First-principles data

r2SCAN+rVV10 gives interstitial Al in galena (PbS) (Fm-3m) a QTAIM charge of the Al atom with the defect in the +3 charge state of 2.34 e. r2SCAN meta-GGA gives an O atom (bonded to 3 In; to 4 In without the defect; 3.12 Å from the defect) at interstitial H (charge -1; as a hydroxyl; nearest metals Ga at 2.5 Å, In at 2.7 Å, Ga at 3.1 Å, In at 3.2 Å and Ga at 3.2 Å) in amorphous In-Ga-O with In:Ga = 1:2 (remark: not checked against measurements; a learned potential made the glass; the structure isn't a minimum in HSE06; metals trap two of the electrons, and in HSE06 such forms are almost never as stable as charge +1; includes a lasting rearrangement of the glass; without the cell's charged background, about 0.2 eV higher per unit of positive charge; with the core hole its sign may differ) an initial-state O 1s core-level shift (CLS) from the mean O binding energy in the defect-free film of -0.24 eV and an initial-state O 1s core-level binding energy shift relative to the same atom in the defect-free structure of -0.61 eV.